DFT results

At the MACE-MPA-0 (machine-learned potential) level, rhombohedral strontium titanium trioxide (R3c) shows a formation energy of -3.30 eV per atom. In the lab, SrTiO3 (cubic, Pm-3m) shows a formation enthalpy of -1684 kJ/mol.

At the rVV10 level, rhombohedral Nb₃WS₈ (R3m) shows a formation energy of -1.10 eV per atom.

According to r2SCAN+rVV10, trigonal ordered HfS₀.₅Se₁.₅ (P3̄m1) has a formation energy of -1.63 eV per atom.

According to r2SCAN+D3(BJ), Ge4SF6 (R3) has a formation energy of -1.79 eV per atom.

At the DFT-LDA level, monoclinic CdMg₂S₃ (Cc) (remark: doubtful: it includes the strain energy of another functional's geometry) shows a formation energy of -1.23 eV per atom.

According to DFT (PBEsol), monoclinic Ti₂Pd₃ (C2/m) has a formation energy of -0.60 eV per atom.

At the HSE06 hybrid DFT level, tetragonal copper aluminium disulphide (P4̄m2) (remark: doubtful: it includes the strain energy of another functional's geometry) shows a formation energy of -0.96 eV per atom.

According to vdW-DF2, HfMo2O8 (P-3m1) has a formation energy of -2.80 eV per atom.

According to MACE-MPA-0 (machine-learned potential), CsIrS2 (R-3m) has a formation energy of -0.34 eV per atom.

According to DFT-LDA, cubic ZrCo₃B (Pm3̄m) has a formation energy of -0.52 eV per atom.

According to vdW-DF, hexagonal ordered In₀.₅Ga₀.₅S₀.₅Se₀.₅ (P6₃mc) has a formation energy of -0.65 eV per atom.

At the HSE06 hybrid DFT level, orthorhombic W₂TaMo₃ (Cmm2) (remark: doubtful: it includes the strain energy of another functional's geometry) shows a formation energy of -0.04 eV per atom.